Simulation summary

Crystal & Space group & Theory & Result \\
\hline
Fr3AuPo & P6_3/m & r2SCAN+rVV10 & zz component of the Au electric-field-gradient tensor in its principal axis system -49.1 ×10²¹ V/m²; quadrupole asymmetry parameter for gold 0.00; abs(CQ) for Au 649 MHz; max. NQR freq. (Au) 324 MHz \\
Ce2CrIrP2O2 & P-4m2 & r2SCAN & zz component of the Ir electric-field-gradient tensor in its principal axis system 10.4 ×10²¹ V/m²; quadrupole asymmetry parameter for iridium 0.00 \\
Au2Zn4Sn & P4_2/mnm & r2SCAN & zz component of the Au electric-field-gradient tensor in its principal axis system -21.7 ×10²¹ V/m²; quadrupole asymmetry parameter for gold 0.17; abs(CQ) for Au 287 MHz; max. NQR freq. (Au) 144 MHz \\
CaNiPt3B & Cmmm & r2SCAN & zz component of the Ni electric-field-gradient tensor in its principal axis system -2.31 ×10²¹ V/m²; zz component of the B electric-field-gradient tensor in its principal axis system -0.31 ×10²¹ V/m²; quadrupole asymmetry parameter for boron 0.52 \\
BaAuIn2Si & I4mm & r2SCAN & zz component of the Au electric-field-gradient tensor in its principal axis system -15.5 ×10²¹ V/m²; quadrupole asymmetry parameter for gold 0.00 \\
Ba4SrZn & P4/mmm & r2SCAN & zz component of the Sr electric-field-gradient tensor in its principal axis system -2.33 ×10²¹ V/m²; abs(CQ) for Sr 17.2 MHz; max. NQR freq. (Sr) 2.86 MHz; zz component of the Zn electric-field-gradient tensor in its principal axis system 1.79 ×10²¹ V/m²; abs(CQ) for Zn 5.29 MHz; max. NQR freq. (Zn) 1.59 MHz \\
Ac2AuO2 & I4/mmm & r2SCAN & zz component of the Au electric-field-gradient tensor in its principal axis system 30.5 ×10²¹ V/m²; quadrupole asymmetry parameter for gold 0.00; abs(CQ) for Au 403 MHz; max. NQR freq. (Au) 202 MHz \\
Ag7SeF5 & Cmcm & r2SCAN & zz component of the Se electric-field-gradient tensor in its principal axis system -7.13 ×10²¹ V/m²; quadrupole asymmetry parameter for selenium 0.31 \\
Rb2HgGa2Cl6 & P-1 & r2SCAN+rVV10 & zz component of the Hg electric-field-gradient tensor in its principal axis system 7.00 ×10²¹ V/m²; quadrupole asymmetry parameter for mercury 0.83 \\
MoPd2Au2 & P-3m1 & r2SCAN & zz component of the Mo electric-field-gradient tensor in its principal axis system 0.59 ×10²¹ V/m²; abs(CQ) for Mo 0.314 MHz; max. NQR freq. (Mo) 0.094 MHz \\
CaYIrGe2 & C2/m & r2SCAN & zz component of the Ir electric-field-gradient tensor in its principal axis system 20.7 ×10²¹ V/m²; quadrupole asymmetry parameter for iridium 0.49; abs(CQ) for Ir 409 MHz; max. NQR freq. (Ir) 212 MHz \\
Mn3Pd4Pt & Cmmm & r2SCAN & zz component of the Pt electric-field-gradient tensor in its principal axis system 5.73 ×10²¹ V/m²; quadrupole asymmetry parameter for platinum 0.92 \\
Sr2Pt2Ga & Immm & r2SCAN & zz component of the Pt electric-field-gradient tensor in its principal axis system -30.2 ×10²¹ V/m²; quadrupole asymmetry parameter for platinum 0.81 \\
Ba6AuZn5 & Cmmm & r2SCAN & zz component of the Au electric-field-gradient tensor in its principal axis system -5.38 ×10²¹ V/m²; quadrupole asymmetry parameter for gold 0.18; abs(CQ) for Au 71.2 MHz; max. NQR freq. (Au) 35.8 MHz \\
Ba2IrAuN & P4/mmm & r2SCAN+rVV10 & zz component of the Ir electric-field-gradient tensor in its principal axis system -60.0 ×10²¹ V/m²; quadrupole asymmetry parameter for iridium 0.00 \\
Sr2NiIrAl4 & Amm2 & r2SCAN & zz component of the Ir electric-field-gradient tensor in its principal axis system 22.5 ×10²¹ V/m²; quadrupole asymmetry parameter for iridium 0.30 \\
Ca2ZrIr3 & P6_3/mmc & r2SCAN & zz component of the Ir electric-field-gradient tensor in its principal axis system 31.6 ×10²¹ V/m²; quadrupole asymmetry parameter for iridium 0.24; abs(CQ) for Ir 623 MHz; max. NQR freq. (Ir) 315 MHz \\
Sc4Ru3Ir & I4/mmm & r2SCAN & zz component of the Ir electric-field-gradient tensor in its principal axis system 1.95 ×10²¹ V/m²; quadrupole asymmetry parameter for iridium 0.00 \\
SrHfTiIr2 & I-4m2 & r2SCAN & zz component of the Ir electric-field-gradient tensor in its principal axis system -31.9 ×10²¹ V/m²; quadrupole asymmetry parameter for iridium 0.08; abs(CQ) for Ir 630 MHz; max. NQR freq. (Ir) 315 MHz \\
La2Y6Mg & Pnnm & r2SCAN & zz component of the La electric-field-gradient tensor in its principal axis system -4.75 ×10²¹ V/m²; quadrupole asymmetry parameter for lanthanum 0.59; abs(CQ) for La 23.7 MHz; max. NQR freq. (La) 4.89 MHz; zz component of the Mg electric-field-gradient tensor in its principal axis system -0.40 ×10²¹ V/m²; quadrupole asymmetry parameter for magnesium 0.03 \\
RhPd2Pt2 & C2/m & r2SCAN & zz component of the Rh electric-field-gradient tensor in its principal axis system -0.40 ×10²¹ V/m² \\
Ba12Ir2Au5 & C2/m & r2SCAN & zz component of the Ir electric-field-gradient tensor in its principal axis system 5.78 ×10²¹ V/m²; quadrupole asymmetry parameter for iridium 0.84; abs(CQ) for Ir 114 MHz; max. NQR freq. (Ir) 63.4 MHz \\
MnAuAl & P6_3/mmc & r2SCAN & zz component of the Au electric-field-gradient tensor in its principal axis system 19.8 ×10²¹ V/m²; quadrupole asymmetry parameter for gold 0.18 \\
Cu2HgF4 & C2/c & r2SCAN & zz component of the Hg electric-field-gradient tensor in its principal axis system -28.5 ×10²¹ V/m²; quadrupole asymmetry parameter for mercury 0.08; abs(CQ) for Hg 267 MHz; max. NQR freq. (Hg) 134 MHz \\